First-principles data

Compound; Case; Functional; Remark; Result
Ge-doped polar orthorhombic (Pca2_1) ZrO2 with Ge on 3.12% of the cation sites and uncompensated vacancies on 1.56% of the O sites; stress-free, one Zr31GeO63 SQS, homogeneous ferroelectric reversal along the tetragonal-mediated path; DFT (LDA); not checked against measurements; "switching barrier 33.5 meV per formula unit; energy of the reversed state relative to the start, with the dopants left in place 25.2 meV per formula unit; spontaneous polarization (half the charge switched along c) 50.6 μC/cm²"
w-AlN:Sc with Sc at 33.3% of cation sites; zero pressure, single Al32Sc16N48 SQS realization, uniform (no nucleation or domain walls) switching through the layered hexagonal structure; DFT (r2SCAN); not checked against measurements; "switching barrier 91.2 meV per formula unit; energy of the reversed state relative to the start, with the dopants left in place 1.3 meV per formula unit"
AlN (wurtzite), Zn content 16.7% and V content 8.33% of cation sites; unstressed, one Al36Zn8V4N48 SQS, +P to −P along the lowest unconstrained path located, 48 f.u. switched; DFT (PBEsol); not checked against measurements; switching barrier 85.5 meV per formula unit
Ce-alloyed polar Pca2₁ Hf0.5Zr0.5O2 with Ce on 6.25% of cation sites; (001) film, +1% biaxial strain, Hf15Zr15Ce2O64 SQS cell, homogeneous polarization switching via the tetragonal phase; DFT (LDA); "not checked against measurements; the tetragonal structure is no minimum here, so the path may pass by others"; "switching barrier 50.8 meV per formula unit; energy of the reversed state relative to the start, with the dopants left in place 2.8 meV per formula unit; spontaneous polarization (half the charge switched along c) 50.9 μC/cm²"
polar orthorhombic (Pca21) HfO2 with Zr on 25% of the cation sites, with the dopants filling adjacent cation planes in turn, normal to the polar phase's b axis; stress-free, Hf24Zr8O64 cell, uniform polarization reversal through the tetragonal structure; DFT (LDA); not checked against measurements; "switching barrier 67.7 meV per formula unit; energy of the reversed state relative to the start, with the dopants left in place -0.1 meV per formula unit; spontaneous polarization (half the charge switched along c) 56.8 μC/cm²"
w-AlN:Sc with Sc at 27.1% of cation sites; (0001) film under 0% biaxial strain, one quasirandom Al35Sc13N48 supercell, lowest of the unconstrained polarization-reversal paths found, 48 f.u. reversed; HSE06 on r2SCAN+rVV10 geometries; not checked against measurements; switching barrier 70.9 meV per formula unit
wurtzite-type Zn0.67Mg0.33O containing Y at 4.17% of cation sites and charge-balancing cation vacancies at 2.08% of cation sites; unstressed, one Zn29Mg16Y2O48 SQS, +P to −P along the lowest unconstrained path located, 48 f.u. switched; DFT (PBEsol); not checked against measurements; switching barrier 32.2 meV per formula unit
La/Ta co-substituted Pca2₁ Hf0.5Zr0.5O2 (La on 12.5% of cation sites, Ta on 12.5% of cation sites); zero stress, one Hf12Zr12La4Ta4O64 SQS supercell, coherent switching, oxygen moving across the cation planes, Pbcm pathway; r2SCAN+rVV10; "not checked against measurements; the polar phase is strongly distorted"; "switching barrier 125.9 meV per formula unit; energy of the reversed state relative to the start, with the dopants left in place 5.3 meV per formula unit; spontaneous polarization (half the charge switched along c) 77.0 μC/cm²"
GaN (wurtzite), Mg content 8.33% and Ti content 8.33% of cation sites; zero pressure, single Ga40Mg4Ti4N48 SQS realization, uniform (no nucleation or domain walls) switching through the layered hexagonal structure; DFT (LDA); not checked against measurements; "switching barrier 341.2 meV per formula unit; energy of the reversed state relative to the start, with the dopants left in place 3.0 meV per formula unit; spontaneous polarization (half the charge switched along c) 133.2 μC/cm²"
B4-type ZnO with 25% of its cation sites occupied by Mg, columnar dopant ordering along the c axis; no applied stress, Zn36Mg12O48 supercell, polarization reversed uniformly by way of the layered hexagonal phase; DFT (r2SCAN); not checked against measurements; "switching barrier 77.7 meV per formula unit; energy of the reversed state relative to the start, with the dopants left in place 0.0 meV per formula unit"
Ce-alloyed polar Pca2₁ ZrO2 with Ce on 18.8% of cation sites; mechanically free, single SQS configuration Zr26Ce6O64, uniform polarization flip, spacer layers turn polar and polar layers turn into spacers; DFT (PBEsol); not checked against measurements; "switching barrier 11.5 meV per formula unit; energy of the reversed state relative to the start, with the dopants left in place 2.3 meV per formula unit; spontaneous polarization (half the charge switched along c) 43.4 μC/cm²"
polar orthorhombic (Pca21) HfO2 with Al on 3.12% of the cation sites, Sc on 3.12% of the cation sites and compensating vacancies on 1.56% of the O sites; stress-free, one quasi-random Hf30AlScO63 cell, uniform polarization reversal through the tetragonal structure; DFT (LDA); not checked against measurements; "switching barrier 58.6 meV per formula unit; energy of the reversed state relative to the start, with the dopants left in place 19.8 meV per formula unit; spontaneous polarization (half the charge switched along c) 52.5 μC/cm²"